Computed values

orthorhombic HfTiNbGa (#35)
functional: PET-OMAD-S (machine-learned potential)
average volume per atom: 17 Å^3/atom

rhombohedral CaAgAl₄Ge₂ (#166)
functional: r²SCAN+rVV10+SOC
average volume per atom: 20 Å^3/atom

rhombohedral Zr₂Ti₂C₃ (#166)
functional: HISS
average volume per atom: 13 Å^3/atom

tetragonal ZrTaSi (#139)
functional: r²SCAN
average volume per atom: 18 Å^3/atom